Calculated properties

substitutional nitrogen (N_O) near the interface in an amorphous HfO2-on-In3GaZn2O8 stack, both layers amorphous (6.4 Å into the amorphous In3GaZn2O8 from interface 1, at a site bonded to 1 Ga + 2 In + 1 Zn) was studied in HSE (remark: one site in one model; includes a wider rearrangement of the stack; not converged with the cell's size; its depth differs with its charge; this method missed its lab check; includes rebonding), where its vertical level above valence band of amorphous In3GaZn2O8 (charge +5 to +4) equals 2.52 eV, its relaxation energy after the vertical transition (charge +5 to +4) equals 1.45 eV, its vertical level above valence band of amorphous In3GaZn2O8 (charge +4 to +5) equals -0.16 eV, its relaxation energy after the vertical transition (charge +4 to +5) equals 1.23 eV and its mass-weighted displacement ΔQ between the charge states (+5/+4) equals 5.0 amu^½ Å.